Calculations on RhSbTe3 (space group Pnma) with DFT (PBE) yield a net moment of 0.00 μB per atom.